Crystal	Space group	Case	Functional	Remark	Result
orthorhombic SiSnGe$_{2}$O$_{8}$	Cmmm, orthorhombic	-	SevenNet-0 (machine-learned potential)	without LO-TO splitting	top optical phonon 809 cm-1
rocksalt ScN	Fm$\bar{3}$m, cubic	-3.6% [110] uniaxial strain, lateral dimensions fixed	PBE	-	density of states within about 0.2 eV of the Fermi level 0.030 states/eV per atom